Calculated properties

An O atom (bonded to 4 In at 2.08 to 2.43 Å) in amorphous oxide with a metal composition of In:Ga:Zn = 2:3:1 (quenched sample no. 5, free of defects) was studied in HSE06 on r2SCAN geometries (remark: such values missed their lab check; a learned potential made the glass), where its ¹⁷O quadrupolar coupling constant C_Q equals 2.95 MHz.
Within r2SCAN-D4//ωB97X-D3(BJ), the gas-phase protolysis In(CH3)3 + CH3SH → In(CH3S)(CH3)2 + CH4 is found to have an enthalpy change from reactants to products at 298 K of -122.2 kJ mol⁻¹.
Within LDA on r2SCAN+rVV10 geometries, the W/o-HfO2/W stack in short circuit ((001)-oriented Pca2_1 film, (110)-oriented metal) (8 cation planes thick, bcc W strained to fit the film, abrupt single-domain model, polarization counted from cubic fluorite, with 1/2 O removed for each outermost cation at its top interface, polarized toward the top interface) (remark: not checked against measurements) is found to have a change in conduction band offset at the top electrode relative to the stoichiometric interface of -0.78 eV.
The band of the C-C stretch of CH3 bonded to C (mixed with the rock of CH3 bonded to C; skeletal bend at C bonded to three C and N; the highest in wavenumber of 4 such; 2 modes per cell) at the reacting site before the step O-SiH2(NHtBu)* + H2O → O-SiH2(OH)* + tBuNH2 (earlier: SiH2(NHtBu)2 binds at O-H and loses NHtBu as tBuNH2) on a-InGaZnO4 (6.9 OH/nm²) (A_cell = 1.2 nm²) was studied in GGA-PBEsol (remark: not checked against measurements; one small patch, and a learned potential made the glass; rough, from few k-points), where its infrared intensity per cell, sum of the two in-plane polarizations equals 95 km/mol.
The recoil ejection of O from the surface of rearranged form of bare β-Ga2O3(010) (kick 25° from the outward normal at a random open azimuth to the O atom, which has 2 O-Ga bonds to the surface and is outermost, 1.37 nm² cell at 0 K) was studied in r²SCAN, where its average O-Ga bond length to the surface before the kick equals 1.83 angstrom, its pre-recoil Bader charge Q_B of the O that receives the kick equals -1.18 e and its average Bader charge on the bonded Ga neighbours prior to recoil equals 1.87 e.
Within TASK, N_O near the a-Al2O3/a-InGaZnO4 interface (0.6 Å into the a-InGaZnO4 from interface 2) (remark: one site in one model; the glass itself may hold the carrier; includes a wider rearrangement of the stack; an unsure charge correction; its depth differs with its charge; the same calculation in HSE06 missed its lab check) is found to have an E_t − E_v (+5/+1), a-InGaZnO4 of 0.80 eV.
gaseous IO (name: iodine monoxide) was studied in binary-encounter-Bethe (BEB) theory on Hartree-Fock orbitals with an ωB97M-V threshold (remark: this method missed its lab check), where its peak value of the total electron ionisation cross-section Q_ion equals 5.92 Å².
Within r²SCAN, Ge migration by the vacancy mechanism in cubic BAs (space group F-43m) (path: the lowest for long-range travel, on B's site, paired with a vacancy of B, charge -2) (remark: a rival form or path lies close; not checked against measurements) is found to have a migration barrier at a hydrostatic volumetric strain of -1.5% of 3.855 eV, a migration barrier at a hydrostatic volumetric strain of +1.5% of 3.776 eV, an E_m at -2% biaxial (001) in-plane strain, most favourable orientation of 3.694 eV, an E_m at +2% biaxial (001) in-plane strain, most favourable orientation of 3.553 eV, a minimum hopping barrier among orientations at ε = -1% under uniaxial stress σ ∥ [110] of 3.775 eV and a minimum hopping barrier among orientations at ε = +1% under uniaxial stress σ ∥ [110] of 3.761 eV.
the reaction H2O2 + In(OH)2(NHInF(OH)(H2O))(H2O) → InF(OH)(OOH)(H2O) + In(OH)2(NH2)(H2O) in water (1 mol dm⁻³ in pure water, undissociated forms, no explicit solvent) was studied in LC-ωPBE-D3(BJ)/SMD//B3LYP-D4 (remark: checked against only a few measurements), where its G(products) − G(reactants) at 25 °C equals 26.4 kJ mol⁻¹.
Within ωB97M-V/SMD//B3LYP-D4, the first transition state in the aqueous cleavage of the Si-N bond of Si(OH)2F-NHSiH3 (a cluster model of silicon nitride) by HO2⁻ (keeping its O-O bond) (3 further explicit waters, etchant at 1 mol/L, associative path; at this point: Si-O forms) is found to have a Wiberg bond index of the Si–N bond to the leaving group of 0.77, a central Si atomic charge (IAO) of 1.90 e, an IAO partial charge of the leaving nitrogen atom of -1.20 e and a Wiberg bond index of the forming Si–O bond of 0.19.
Within HSE, a Cd atom occupying a Ga lattice site neighboring a Ge atom occupying a Ga lattice site in Ga1 N1 (charge +1, spin 1/2, about C1 symmetry, nucleus: Ga with 4 N at 1.93 to 1.97 Å, 5.16 Å from the atom with the most spin) (remark: the isotropic part lacks core polarization) is found to have an isotropic hf interaction constant a of ⁶⁹Ga of -18.6 MHz and a ⁶⁹Ga anisotropic hyperfine parameter b (A∥ = a + 2b) of 2.52 MHz.
Within r2SCAN+rVV10, Y- and Ta-codoped o-HfO2 (Pca2₁), Y at 6.25% and Ta at 6.25% of the cation sublattice ((001) epitaxial film, biaxial strain of +2%, alloy modelled by one Hf28Y2Ta2O64 SQS, spatially uniform switching where the spacer layers turn polar and the polar layers turn into spacers) is found to have a V‡ per cation site of 34.52 Å^3 and a calculated E_g (at the transition state) of 4.3 eV.
the reaction Rh(acac)(CO)2* + O* → Rh(acac)(CO)* + CO2* on Rh(100) (acac: acetylacetonate) was studied in optB88-vdW//rev-vdW-DF2 (remark: this method puts whole depositions too far uphill), where its ΔE of reaction with adsorbates at infinite separation equals 0.63 eV.
Hf(NH2)Br3* → Hf(NH2)Br2* + Br* on Hf/N-terminated HfN(100) was studied in rev-vdW-DF2 (remark: this method missed its lab check), where its activation energy (E_a) relative to the adsorbed reactant state equals 0.94 eV.
Within DD-RSH-CAM, a Hf atom occupying a Zn lattice site in cubic ordered Mg0.125Zn0.875Se (space group F-43m) (ordered-alloy cell, site 4b, Se coordination number 4, mean interatomic distance to these Se atoms 2.47 Å) (remark: a lower state may be missing; spin-orbit coupling matters here, and is left out; less sure for a partly filled d or f shell) is found to have a (2+/+) thermodynamic transition level above the valence band edge of 2.03 eV, a (2+/+) thermodynamic transition level below the conduction band edge of 1.17 eV, a (+/0) thermodynamic transition level above the valence band edge of 3.08 eV and a (+/0) thermodynamic transition level below the conduction band edge of 0.12 eV.
Li on Mg's site next to interstitial H in MgO (space group Fm-3m) (charge -1, spin 1/2, about C3v symmetry, nucleus: Mg with 1 H at 1.97 Å and 6 O at 2.10 to 2.14 Å, 1.97 Å from the atom with the most spin, mean of 3 alike) was studied in HSE (remark: this charge is never the stable one; the isotropic part lacks core polarization), where its ²⁵Mg isotropic hyperfine coupling constant equals 2.83 MHz and its anisotropic ²⁵Mg hyperfine coupling constant b (A∥ = a + 2b) equals -0.59 MHz.
the surface reaction SiBr2I(ads) → SiBr2(ads) + I(ads) on ScSi(010) with mixed Sc/Si termination (c < a < b) was studied in harmonic transition-state theory on RPBE//rev-vdW-DF2 (remark: the saddle is mainly another motion than the bond's breaking; further bonds break past the saddle), where its decadic logarithm of the forward rate coefficient in s⁻¹ at 200 °C equals 11.1, its decadic logarithm of the forward rate coefficient in s⁻¹ at 300 °C equals 11.4, its decadic logarithm of the forward rate coefficient in s⁻¹ at 400 °C equals 11.6 and its log10 of the reverse rate constant in s⁻¹ at 300 °C, per site at unit coverages equals 0.0.
monoclinic ZrO2 (P21/c) alloyed with La and V at 9.38% and 9.38% of the metal sites, respectively (stress-free, Zr26La3V3O64 SQS supercell, one configuration) was studied in GGA-PBEsol (remark: not checked against measurements; the polar phase is strongly distorted), where its relative energy (polar Pca2_1 phase = 0) equals 2.7 meV per formula unit.
InSb (F-43m) with Ge on 1.56% of the Sb sites (2.3×10²⁰ cm⁻³) (periodic array of neutral dopants, at the undoped r2SCAN+rVV10 lattice, no spin-orbit coupling) was studied in TASK on r2SCAN geometries (remark: the same calculation in HSE06 missed its lab check), where its blue shift of the absorption edge equals 0.250 eV, its m*_h,opt equals 0.356 m₀ and its intraband plasma frequency equals 0.935 eV.
Within r2SCAN ΔSCF, Al on Si's site next to interstitial Cu in α-quartz SiO2 (space group P3221) (charge 0, atom: Cu with 4 O at 1.96 to 2.45 Å, part of the defect) (remark: such values missed their lab check, which had only other elements) is found to have a ΔE_B(Cu 2p) relative to Cu_i (q = +1) of -1.45 eV, an initial-state Cu 2p binding-energy shift with respect to the Cu interstitial with charge +1 of -1.50 eV and a core-hole screening contribution to the Cu 2p binding-energy shift with respect to the copper interstitial with charge +1 of 0.05 eV.
Within r2SCAN molecular dynamics, the recoil ejection of Si from the surface of Cl-Si(111) with one Si-Cl bond on each topmost Si atom (Si kicked along the outward surface normal with 14.1 eV, bonded by 4 Si-Si bonds, 2.83 Å beneath the topmost atom, 1.15 nm² supercell, T = 0 K, single trajectory) is found to have a spin moment inside the atomic spheres of the silicon at 5.56 fs of 0.00 μ_B, a spin moment inside the atomic spheres of the silicon at 11.5 fs of 0.00 μ_B, a spin moment inside the atomic spheres of the silicon at 16.82 fs of 0.00 μ_B, a spin moment inside the atomic spheres of the silicon at 23.93 fs of 0.18 μ_B, a spin moment inside the atomic spheres of the silicon at 32.14 fs of 0.09 μ_B and a spin moment inside the atomic spheres of the silicon at 39.62 fs of 0.02 μ_B.
Within LDA, (Be, Si) co-doped layered hexagonal AlN with 25% Be and 25% Si on the cation sites, layers held flat (stress-free, Al24Be12Si12N48 SQS supercell, one configuration) (remark: not checked against measurements) is found to have a unit-cell edge length a of 3.137 angstrom and a cell parameter c of 4.144 angstrom.
A Ru atom (in a molecule with no bond to the surface; bonded to 10 C) of intact adsorbed Ru(EtCp)2 on hydroxylated monoclinic HfO2(-111) surface (2.3 terminal OH/nm², 2.3 bridging OH/nm²) (adsorbate coverage of 0.76 per nm²) was studied in r2SCAN+rVV10, where its minimum Ru–C bond length equals 2.16 angstrom, its longest Ru-C bond distance equals 2.19 angstrom and its z coordinate relative to the highest non-hydrogen atom of the slab without adsorbate equals 3.2 angstrom.
Within r2SCAN+rVV10, a bilayer of H-WSeTe (Se-W-Te from the bottom) in AbA BcB stacking (stacking listed bottom to top, anions in uppercase) is found to have an interlayer distance between facing atomic planes of 3.402 angstrom, a frequency of the shearing vibration between rigid layers of 13.8 1/cm and an interlayer breathing frequency ω_LB in the rigid-layer model of 23.1 1/cm.
Within DLPNO-CCSD(T)/CBS//B3LYP-D4 plus ωB97M-V/SMD solvation, the rupture of the boron–oxygen bond of B(OH)2–OSi(OH)3, a molecular model of borosilicate glass, through H3O⁺-mediated acid hydrolysis in water (2 additional explicit water molecules, 1 M etchant, associative mechanism) (remark: this method missed its lab check; the change with temperature is unreliable; probably too high, as the hydronium must stay beside the bond) is found to have a lg(k/s⁻¹) per bond from Eyring theory at 80 °C and c(etchant) = 1 mol/L of 0.6 and a lg(k/s⁻¹) per bond from Eyring theory at 160 °C and c(etchant) = 1 mol/L of 1.2.
An In atom (bonded to 7 O; 3.89 Å from the defect) at interstitial H (charge -1; as H on metal; nearest metals In at 1.8 Å, Zn at 2.2 Å, Zn at 2.5 Å, In at 2.7 Å and In at 3.0 Å) in amorphous ternary oxide containing indium and zinc in a mole ratio of 2 to 1 was studied in LAK on r2SCAN geometries (remark: such values missed their lab check, which had only other elements; a learned potential made the glass; usually not the lowest form at this charge; includes a lasting rearrangement of the glass), where its ¹¹⁵In quadrupolar coupling constant C_Q equals -88 MHz.
Within RPBE on r2SCAN+rVV10 geometries, one Cd atom on free-standing graphene with a divacancy whose 4 rim atoms are replaced by N and O in turn (remark: the same calculation in r2SCAN+rVV10 missed its lab check; may not be converged) is found to have an E_sheet + E_free atom − E_sheet+atom at the most stable site of -0.98 eV, an energy at the penetration transition state, referenced to the free atom of 2.52 eV, an energy relative to an adatom on the pristine sheet at its deepest site of 0.87 eV and a saddle-point energy for permeation through the sheet, relative to an adatom on the pristine sheet of 2.40 eV.
Within PBEsol with a finer k-mesh on r2SCAN+rVV10 geometries, the Cr/o-ZrO2/Cr stack in short circuit ((001)-oriented Pca2_1 film, (110)-oriented metal) (8 cation layers thick, bcc Cr strained to match the film, single domain with abrupt interfaces, polarization relative to cubic fluorite) (remark: the same calculation in r2SCAN+rVV10 missed its lab check; includes any change in the interface's bonding) is found to have a ΔΦ_B for electrons (P away from electrode − P toward electrode) of 0.15 eV.
A C atom occupying a N lattice site neighboring a C atom occupying a N lattice site in β-Si3N4 (ground-state structure at each charge state q) was studied in r²SCAN (remark: not checked against measurements), where its relaxation volume in charge state 0 equals 4.2 Å^3, its slope of the defect formation energy versus biaxial strain in the (001) plane (tensile positive) for charge state 0 equals -310 meV/% and its dE_f/dε (uniaxial stress ∥ [100], tensile ε > 0, q = 0) equals -90 meV/%.
I hopping between interstitial positions in cubic Al2 Pt1 (space group Fm-3m) (in its equilibrium configuration I kicks out a host Pt atom and occupies its site) was studied in RPBE on rescaled r2SCAN geometries (remark: not checked against measurements; the lowest interstitial has a host atom off its site, which may take a high barrier to reach; in the undisturbed crystal it would dissolve less, bind to vacancies much more strongly and perhaps move faster), where its activation barrier for 3D migration neglecting zero-point vibrational energy equals 2.26 eV and its activation energy for three-dimensional migration including r2SCAN zero-point energy equals 2.26 eV.
Within HISS, a Fe atom occupying a Hf lattice site in zircon-type HfSiO4 (spin magnetic moments of 5 and 4 μB in charge states -1 and -2, respectively) (remark: such values missed their lab check) is found to have a vertical photoluminescence energy for electron capture at charge -1 of 2.91 eV, a vertical optical ionization energy, electron to the conduction band, initial charge state -2 of 4.91 eV, a vertical optical emission energy, defect to valence band, charge -2 before capture of 3.30 eV and a vertical excitation energy from the VBM to the defect level, initial charge state -1 of 5.30 eV.
An Al interstitial defect in cubic ordered Mg0.75Cd0.25Te (space group P-43m) (ordered alloy, chemical potentials referenced to the elemental phases) was studied in HSE (remark: a lower state may be missing; not checked against measurements), where its defect formation energy E^f for a mid-gap Fermi level equals 1.91 eV, its lowest-formation-energy charge state at midgap equals 1 e, its formation energy (charge +3, Fermi level at VBM) equals -1.71 eV, its formation energy (charge +1, Fermi level at VBM) equals 0.54 eV and its formation energy (charge -1, Fermi level at VBM) equals 5.52 eV.